NaBiTi2O6 (R3), wavelength: 1064 by at 1064 nm, r2SCAN carried to HSE06's gap by Miller's rule -> maximum phase-matched effective nonlinear coefficient at 1064 nm 11.28 pm/V, d_eff²/n³ for phase-matched SHG at 1064 nm 9.41 pm²/V², orientationally averaged second-order non-linear coefficient d for a 1064 nm pump 14.35 pm/V, maximum SHG coefficient d for parallel pump and harmonic polarizations at 1064 nm 22.83 pm/V